Computed values

DFT (r2SCAN) predicts that NpSi2 (I41/amd) has a density of 8.55 g/cm³, a ΔE vs. competing phases of -148 meV per atom, a cohesive energy of 5.11 eV per atom and a DOS at EF of 0.69 per eV per atom. In the lab, it shows a density of 9.03 g/cm³ (ThSi2 type, X-ray).